Calculated properties

compound  symmetry  case  functional  result
Ge3Si3N8  R3  N-site Se (SeN) (next to 3 Si), 1 out of 16  MACE-MPA-0 (machine-learned potential)  substitution energy E_sub 2.8 eV
K4CdP2  R-3m  -  PET-OMat-S (machine-learned potential)  bulk elastic modulus 16 GPa
AlB2-type NbB2  P6/mmm  -  r2SCAN meta-GGA  cell volume per atom 9 Å3/atom
scandium aluminum indium nitride (Sc3AlIn2N6)  P31m  neutral vacancy on the Sc sublattice (VSc), supercell size: 36 atoms  r2SCAN meta-GGA  avg. 1NN radial relaxation around the defect (+ outward, − inward) 0.151 Å; maximum atomic displacement in the host lattice 0.221 Å